| formula | symmetry | case | expt. | method | result |
|---|---|---|---|---|---|
| KAgV2Te2O12 | Cc, #9 | - | - | r²SCAN+U, harmonic | softest zone-centre optic mode frequency (r²SCAN+U, negative when imaginary) 46 cm^-1; ω_max(Γ) (r2SCAN+U, no LO-TO splitting) 1012 cm^-1; lowest phonon frequency at cell-doubling wave vectors (r2SCAN+U, negative if imaginary) 41 cm^-1; largest imaginary phonon frequency (r2SCAN+U, reported as negative, 0 if none) 0 cm^-1; highest lattice vibrational frequency from r2SCAN with a Hubbard U correction 1015 cm^-1; average phonon frequency (r2SCAN+U) 374 cm^-1 |
| Co3TiO8 | Immm | (011) surface | - | r2SCAN | specific surface energy 1.26 J/m² |
| LiAg2SbS4 | Pmn21, #31 | - | - | r2SCAN | modulus of rigidity 12 GPa; elastic modulus 33 GPa |
| Cu2Pt2O3 | I41/amd, #141 | - | - | r²SCAN+U | computed minimum direct band gap 0.92 eV |
| PbZr4S7 | R-3m | (0001) surface | - | r²SCAN+rVV10 | specific surface energy 0.17 J/m² |
| Tl2SeS | Fmmm, #69 | - | - | HSE06, with r²SCAN's spin-orbit correction | computed photodiode band gap 0.67 eV |
| cubic NbC | - | - | superconducting temperature = 10.1 K (NaCl type) | isotropic Eliashberg theory in PBEsol | isotropic Eliashberg Tc 11.3 K |
| MgCuSn | F-43m, #216 | - | - | r2SCAN | heat of formation -0.19 eV atom⁻¹ |